DFT results

| Compound | Symmetry | Case | Method | Result |
|---|---|---|---|---|
| IrCu | Cmmm | on the lattice of CoCu | r2SCAN+rVV10 | density of states within about 0.2 eV of the Fermi level 0.812 states/eV per atom; mean Fermi velocity 4.508 10⁵ m/s |
| face-centered cubic Pd | - | (001) biaxial strain, ε∥ = -3%, ε⊥ = 0 | r2SCAN | density of states within about 0.2 eV of the Fermi level 1.899 states/eV per atom; mean Fermi velocity 3.149 10⁵ m/s; energy relative to the unstrained cell 35.80 meV/atom; mean in-plane stress, positive in tension -14.10 GPa |
| orthorhombic Si5C3Ge2 | Imm2 | at 1.5 GPa | PBE | density of states within about 0.2 eV of the Fermi level 0.177 states/eV per atom |
| rhombohedral AlCu | R-3m | cell parameters taken from NiCu | PBEsol | density of states within about 0.2 eV of the Fermi level 0.304 states/eV per atom; mean Fermi velocity 7.227 10⁵ m/s |